Simulation summary

Formula; Space group; System; Functional; Remark; Result
SbS; P-3m1; -1% biaxial strain in the (0001) plane; DFT (LDA); -; "strain energy 1.586 meV atom⁻¹; direction-averaged in-plane stress σ_ip (positive for tension) -1.046 GPa"
KBa2O6I; R-3; +1.6% uniaxial strain along [11-20], other dimensions held; DFT (PBEsol); -; "strain energy 1.044 meV atom⁻¹; σ (uniaxial, tension positive) 1.618 GPa"
SnSi2O6; C222; +1.2% biaxial strain in the (001) plane; DFT (PBEsol); -; "strain energy 1.158 meV atom⁻¹; direction-averaged in-plane stress σ_ip (positive for tension) 1.080 GPa"
PdTiGe; Pnma; +1% uniaxial strain along [001]; DFT (r2SCAN); -; "strain energy 0.995 meV atom⁻¹; σ (uniaxial, tension positive) 2.090 GPa"
CuAu3; Pmmn; -1.6% biaxial strain in the (001) plane; SevenNet-l3i5 (machine-learned potential); -; "strain energy 3.129 meV atom⁻¹; direction-averaged in-plane stress σ_ip (positive for tension) -1.883 GPa"
PtSCl2; P-1; -1.2% biaxial strain in the (100) plane; vdW-DF-C09; doubtful: it relaxed to a cell whose proportions differ from the given one's by over 8%; "strain energy 0.955 meV atom⁻¹; direction-averaged in-plane stress σ_ip (positive for tension) -0.619 GPa"
Ga2CdZnCu2S6; P1; +1.2% biaxial strain in the (001) plane; PET-OMAD-S (machine-learned potential); -; "strain energy 2.568 meV atom⁻¹; direction-averaged in-plane stress σ_ip (positive for tension) 1.738 GPa"
AgBC4N4; P-43m; +1.6% uniaxial strain along [001], other dimensions held; DFT (r2SCAN); -; "strain energy 0.096 meV atom⁻¹; σ (uniaxial, tension positive) 0.630 GPa"